Calculated properties

Task: estimate the optB88-vdW//r2SCAN+rVV10 result for bis(ethylcyclopentadienyl)ruthenium adsorbed on a full inhibitor layer of butanal (bound by butanal + H* → C4H9O*; 3.0 per nm²), less one molecule per cell, on hydroxylated m-ZrO$_2$(-111) with 4.5 bridging OH/nm² (1.33 nm² cell) (remark: not checked against measurements).
Answer: E$_{ads}$ of the molecule (negative = bound) -1.35 eV

Task: estimate the RPBE result for Ti on Fe's site in bcc Fe (space group Im-3m) (remark: this method missed its lab check).
Answer: defect relaxation volume 4.4 Å^3, formation energy sensitivity to equibiaxial tensile strain in the (110) plane, ∂E$_{form}$/∂ε -53 meV/% and dE_f/dε (uniaxial stress ∥ [100], tensile ε > 0) -14 meV/%

Task: estimate the rev-vdW-DF2 result for acac* + H$_2$O* → Hacac* + OH* on Mo(111) (Hacac: acetylacetone (enol), acac: acetylacetonate).
Answer: O-H separation at the saddle point for the dissociating bond 1.30 Å, O-H bond length in the transition state (forming bond) 1.15 Å, TS imaginary mode frequency with a frozen slab (absolute value) 406 cm^-1, net Bader charge of the adsorbate at the transition state -1.54 e and ZPE correction to the forward barrier -0.07 eV

Q: What does ωB97M-V/SMD//B3LYP-D4 give for HF-induced splitting of Sc(OH)F(H$_2$O)-OSc(OH)$_2$(H$_2$O) (Sc$_2$O$_3$ model cluster) at its Sc–O bond under aqueous conditions (3 further explicit waters, etchant at 1 mol/L, a path on which the metal first binds the new group) (remark: this method missed its lab check; the metal has fewer neighbors than in many solids, so may react far more easily than its film; the metal may hold too few waters; ωB97M-V's barriers on metals are below measured ones; forms with a further bridge, which can be much lower, were left out)?
A: The gas-phase electronic term ΔE‡_gas of the Gibbs energy of activation at 25 °C is 29.5 kJ/mol, the implicit-solvent correction to the activation free energy at 25 °C is 14.1 kJ/mol, the ZPE contribution to ΔG‡ at 25 °C is -0.9 kJ/mol, the thermal enthalpy contribution to the Gibbs free energy of activation at 25 °C is -1.1 kJ/mol and the -TΔS term in the Gibbs free energy barrier at 25 °C is 2.0 kJ/mol.

Q: What does r2SCAN+rVV10//rev-vdW-DF2 give for the decomposition of adsorbed Ta(NH$_2$)Cl$_2$ to adsorbed Ta(NH$_2$)Cl and adsorbed Cl on the nitrogen-terminated (10-11) face of ε-TaN (remark: this method puts whole depositions too far uphill)?
A: The reaction energy at infinite separation of the adsorbed species is -0.54 eV.

Q: What does ωB97X-D3(BJ) give for gaseous SiCl2I2⁺ (doublet, cation of: dichlorodiiodosilane)?
A: The Si Hirshfeld charge is 0.32 e, the Hirshfeld charge per Cl atom is 0.03 e, the Hirshfeld charge per I atom is 0.31 e, the integrated spin density on the Si atom (Hirshfeld partitioning) is 0.01, the Hirshfeld atomic spin population of each Cl is 0.00 and the Hirshfeld atomic spin population of each I is 0.50.

Task: estimate the PBEsol (partly with r2SCAN force constants) + T-matrix and Boltzmann transport result for a W-on-Ga substitution in β-gallium oxide (space group C2/m, monoclinic) (octahedral Ga site, charge +3, no free-carrier scattering, 1e20 defects/cm³) (remark: the same calculation in r2SCAN missed its lab check on dopants that give free carriers; the defect's scattering is probably a little low; the change in the bonds probably reaches beyond the atoms calculated; the longest shear waves are probably too slow).
Answer: average defect scattering rate of 1 THz phonons from the force-constant difference alone 16 ns⁻¹

Task: estimate the HISS result for molecular O$_2$ trapped interstitially in an amorphous In/Ga/Zn oxide, In:Ga:Zn = 3:1:2 (at a site beside a void where it rests at charge 0 as a triplet O2 molecule, with O bonded to Zn at 2.48 Å, and O bonded to In at 2.46 Å) (remark: a learned potential made the glass; not checked against measurements, and a related check on crystals missed; one site in one model).
Answer: effective Hubbard correlation energy U of the defect 0.34 eV

Task: estimate the r2SCAN+rVV10//rev-vdW-DF2 result for the reaction CH$_3$C(O)O* + O* → CH$_2$C(O)O* + OH* on the Ir(111) surface (remark: not checked against measurements).
Answer: reaction energy at infinite separation of the adsorbed species 0.55 eV

Task: estimate the r2SCAN result for amorphous Ti$_{37}$Al$_{27}$C$_{36}$ with one added Rh atom (relaxed from the largest voids, mean over sites) (remark: not checked against measurements; a learned potential made the glass).
Answer: solution energy referenced to bulk Rh -1.45 eV

Task: estimate the r2SCAN result for Ca3Pd2 (space group R-3) (r2SCAN structure).
Answer: average carrier speed at the Fermi level 4.66 ×10⁵ m/s

Task: estimate the B2GP-PLYP-D3(BJ)//ωB97X-D3(BJ) result for gas-phase CO⁺ formation via e⁻ + RuBr$_2$(CO) → RuBr$_2$ + CO⁺ + 2e⁻ (remark: not checked against measurements).
Answer: thermodynamic threshold energy at 0 K 15.53 eV

Q: What does transition-state theory on ωB97M-V//r2SCAN+rVV10 give for the reaction CH3* + H* → CH2* + H2(g) (elimination from an adsorbed fragment; the group's H leaves with the other site's H, and its C atom bonds to that site) at two neighbouring atoms of a step's edge (Si-CH3 and Si-H) on otherwise H-covered 4H-SiC(000-1) with bilayer steps (2.62 nm² cell) (remark: not checked against measurements)?
A: The log10 k (k in s⁻¹) at 1100 °C is -1.0, the log10 k (k in s⁻¹) at 1350 °C is 1.4 and the log10 k (k in s⁻¹) at 1600 °C is 3.1.

Task: estimate the ωB97M-V/C-PCM//B3LYP-D4 result for the aqueous Si(OH)$_3$-H + HF$_2$⁻ reaction (Si-H bond broken) (3 further explicit waters, etchant at 1 mol/L, associative path) (remark: this method missed its lab check).
Answer: G$_{rel}$ of the reactant complex (RC) at 25 °C, with the infinitely separated reactants set to zero 3.7 kJ/mol, Gibbs energy of activation for TS1 measured from the separated reactants (Si-F formation and H transfer, 25 °C) 45.3 kJ/mol, ΔG(separated reactants → intermediate adduct) at 25 °C 18.4 kJ/mol, ΔG$_{TS2}$ (Si-H breaking + H transfer, T = 25 °C, relative to the free reactants) 57.6 kJ/mol and product-complex free energy at 25 °C, referenced to the free reactants -92.7 kJ/mol

Q: What does HSE06 give for free-standing single layer of 1T-HfS$_2$ with one adsorbed oxygen atom (remark: the same atoms are lower as another defect; such sites, shapes and spins missed their lab check)?
A: The total spin magnetisation (q = +2) is 0.0 μ_B, the d$_{min}$(O–S) in charge state +2 is 1.57 Å, the Q$_B$(O) at q = +2 is -1.31 e, the total spin magnetisation (q = +1) is 1 μ_B, the d$_{min}$(O–S) in charge state +1 is 1.57 Å and the vertical height of O above the outermost atomic layer of the monolayer, charge state +1 is 0.35 Å.

Q: What does rev-vdW-DF2 give for a (021) slab of zirconium disilicide (ZrSi$_2$) (space group Cmcm, orthorhombic) (outer planes as cut: Si/Si/Si/Zr at depths of 0.0/0.9/1.3/2.0 Å, axes: 3.7 × 14.8 × 3.7 Å) (remark: not checked against measurements; the surface reconstructs far from this termination)?
A: The surface energy σ (at mid-range chemical potentials) is 1.8 J/m^2, the surface energy σ (Si-poor limit) is 1.8 J/m^2 and the surface energy σ (Si-rich limit) is 1.8 J/m^2.

Q: What does r2SCAN give for Ni vacancy in Ni2Al3 (space group P-3m1) (remark: not checked against measurements)?
A: The migration volume in the basal plane is 3.3 Å^3, the Vineyard attempt frequency in the basal plane is 19 THz and the magnitude of the imaginary frequency at the saddle point for basal-plane migration is 3.8 THz.

Task: estimate the harmonic transition-state theory on r2SCAN+rVV10//rev-vdW-DF2 result for the reaction Ti(N(CH3)2)2Cl2* → Ti(CH3NCH2)(N(CH3)2)Cl2* + H* on Al-terminated Al3Ti(110) (remark: the same calculation in rev-vdW-DF2 missed its lab check on barriers).
Answer: lg(k$_{fwd}$/s⁻¹) at 200 °C -2.9, lg(k$_{fwd}$/s⁻¹) at 300 °C -0.1, lg(k$_{fwd}$/s⁻¹) at 400 °C 1.9, log10 of the site-normalized backward rate constant in s⁻¹ at unit coverages, 300 °C 3.4 and log10 of the reactive sticking coefficient at 300 °C -2.2

Q: What does HSE06 on r2SCAN geometries give for a Zn atom (bonded to 4 O; to 3 O without the defect; 3.29 Å from the defect) at an O vacancy (charge +2; the missing O was bonded to 1 In and 2 Ga; nearest metals In at 2.5 Å, Ga at 2.6 Å, Ga at 2.8 Å, Zn at 3.3 Å and Zn at 3.3 Å) in a-InGaZnO$_4$ at a low density of 4.75 g/cm³ (remark: such values missed their lab check; a learned potential made the glass)?
A: The ⁶⁷Zn quadrupole coupling constant (C_Q) is 43.7 MHz.

Task: estimate the ωB97M-V//ωB97X-D3(BJ) result for the gas-phase dissociative ionization e⁻ + HNsBu2 → CH3CHNHCH(CH3)CH2CH3 + C2H5⁺ + 2 e⁻ (parent molecule: di-sec-butylamine).
Answer: thermodynamic threshold energy at 0 K 11.32 eV

Q: What does r2SCAN ΔSCF on r2SCAN+rVV10 geometries give for a C atom (bonded to 3 F and C; one of 2 alike) of intact adsorbed hexafluoroacetylacetone (enol) on bare α-Al2O3(0001) (coverage 0.73 per nm²) (remark: not checked against measurements; at best metastable, as a reacted form is lower; a bond of the surface opens)?
A: The initial-state part of the C 1s shift (relative to C bonded to 3 F and C in gaseous Hhfac, 1.32, 1.34, 1.35 and 1.54 Å from its heavy neighbours) is 0.43 eV.

Task: estimate the HISS result for near-interface V_O, SiO$_2$ on Si-strained Si$_{0.75}$Ge$_{0.25}$(001) (2.0 Å into the amorphous SiO2 from interface 1, total charge 0, reaction: Si-Si + H2 → Si-H + H-Si) (remark: one path at one site in one model; may include a change elsewhere in the stack; not checked against measurements).
Answer: energy of the transition state with respect to the neutral site plus free H$_2$ 2.15 eV and ΔE$_{FS}$ vs. neutral site + H$_2$(g) -0.64 eV

Task: estimate the LDA result for monoclinic (P21/c) HfO2 with Sc on 12.5% of the cation sites and compensating vacancies on 3.12% of the O sites (clamped to the polar phase's (001) plane at -2% biaxial strain, in its own lowest orientation, one quasi-random Hf28Sc4O62 cell) (remark: not checked against measurements).
Answer: shortest axis of the pseudocubic unit cell 4.887 Å, intermediate pseudocubic lattice parameter 5.051 Å and length of the longest pseudocubic cell edge 5.305 Å

Q: What does r2SCAN give for t-Hf$_{0.75}$Zr$_{0.25}$O$_2$ (space group P42/nmc) with uncompensated vacancies on 6.25% of the O sublattice (stress-free, one quasi-random Hf24Zr8O60 cell) (remark: the same calculation in r2SCAN+rVV10 missed its lab check; the tetragonal cell is distorted, and is tetragonal only on average; the cell is held, and may deform if free; linear only in small fields; functionals disagree widely)?
A: The mean static relative permittivity at constant strain is 50.4, the lowest eigenvalue of the clamped static dielectric tensor is 19.3, the intermediate principal value of the clamped static dielectric tensor is 53.0 and the maximum principal value of the clamped static dielectric tensor (constant strain) is 78.8.

Task: estimate the r2SCAN on r2SCAN+rVV10 geometries result for a surface Co atom (bonded to 9 Co, and to Mo of the adsorbate; 0.1 Å below the adsorbate-free surface's top heavy atom) beside the adsorbed product of the step MoO2Cl* → MoO2* + Cl* (earlier: MoO2Cl2 dissociates at its bond to Cl) on bare Co(0001) (coverage 1.19 per nm²) (remark: the product may have lower forms).
Answer: Bader charge on Co in the ground state -0.22 e, Bader charge on Co in the core-hole state, including the charge of the hole -0.29 e, Co local magnetic moment (spin part, ground state) 1.57 μ_B and local spin magnetic moment on Co in the core-hole state 0.35 μ_B

Q: What does DD-PBE0 give for substitutional F on the O site in amorphous In-Zn-O (In:Zn = 1:3) (at an O site originally bonded to Zn at 1.96 Å, Zn at 1.96 Å, Zn at 1.99 Å, In at 2.18 Å, Fermi level at the conduction band minimum, against ½F2 and ½O2) (remark: a learned potential made the glass; not checked against measurements; one site in one model; may include the glass's own relaxation)?
A: The E$_f$ (q = +1) is -0.92 eV and the E$_f$ (q = -1) is 1.60 eV.

Task: estimate the LDA result for zinc blende Al0.67Sc0.33N with Mg on 6.25% of the cation sites and compensating vacancies on 2.08% of the N sites (stress-free, one quasi-random Al29Sc16Mg3N47 cell) (remark: the same calculation in HSE06 missed its lab check).
Answer: theoretical energy gap (counting any defect levels) 1.5 eV

Task: estimate the optB88-vdW//r2SCAN+rVV10 result for the reaction [C4H7O2]* + Hf(NMe2)4 → NMe2* + [C4H7O2]Hf(NMe2)3 (Hf(NMe2)4 = tetrakis(dimethylamido)hafnium) at a full inhibitor layer of butanoic acid (bound by nPrCOOH + OH* → C4H7O2* + H2O; 3.4 per nm²), less one molecule per cell, on amorphous SiO2 with 4.1 OH per nm² (1.45 nm² cell) (remark: not checked against measurements; one patch of a glass that a learned potential made; the slab has a lower form).
Answer: reaction energy to the fully separated products, referenced to the separated reactants -0.28 eV

Task: estimate the LAK result for Hf$_5$NiSn$_3$ (space group P6$_3$/mcm, hexagonal) (r2SCAN structure).
Answer: G/A (ballistic) across (0001) 0.622 ×10¹⁵ S/m², G/A (ballistic) across (10-10) 0.336 ×10¹⁵ S/m², G/A (ballistic) across (11-20) 0.339 ×10¹⁵ S/m² and G/A (ballistic) across (10-11) 0.528 ×10¹⁵ S/m²

Task: estimate the r2SCAN + T-matrix and Boltzmann transport result for a F-on-P substitution in zinc-blende boron phosphide (charge +1, 1 unpaired electron, F relaxed off the site, no free-carrier scattering) (remark: this method missed its lab check on dopants that give free carriers; leaves out scattering by the defect's spin or reorientation).
Answer: κ$_{lat}$(300 K) at a defect concentration of 1×10¹⁷ cm⁻³ 468 W/mK, κ$_{ph}$ (T = 300 K, n$_{def}$ = 1 × 10¹⁸ cm⁻³) 437 W/mK, κ$_{lat}$(300 K) at a defect concentration of 1×10¹⁹ cm⁻³ 313 W/mK and phonon thermal conductivity at 300 K and a defect density of 1 × 10²⁰ cm⁻³ 130 W/mK

Q: What does RPBE give for the MnP-type NiSi(010) / C11b MoSi2(110) junction (listed from the bottom up, matched at 5:8 surface cells, strained by up to 2.4%, each crystal's close-packed rows turned from the last one's by 2°) (remark: the same calculation in r2SCAN missed its lab check; an idealized interface; a lower structure may exist)?
A: The work of adhesion per unit area for MoSi$_2$ atop NiSi is 2.62 J/m^2.

Task: estimate the LAK on r2SCAN geometries result for an O atom (bonded to 3 In and 1 Zn; 3.21 Å from the defect) at interstitial H (charge -1; as a hydroxyl; nearest metals In at 2.4 Å, In at 2.5 Å, In at 2.8 Å, In at 2.9 Å and In at 2.9 Å) in amorphous phase of In-Ga-Zn-O with 4:1:1 cation stoichiometry (remark: such values missed their lab check; a learned potential made the glass; it may ionize in a larger cell; metals trap two of the electrons, and in HSE06 such forms are almost never as stable as charge +1; includes a lasting rearrangement of the glass).
Answer: NQCC C_Q for ¹⁷O 1.55 MHz